Simulation summary

W3MoSi8 in C2/m, Sn_Si (site 1 of 3), 1 in 24; DFT (PBE); substitution energy 2.23 eV
pyrite-type CuSe2, Ni_Cu, 1 in 8; DFT (PBEsol); substitution energy -0.64 eV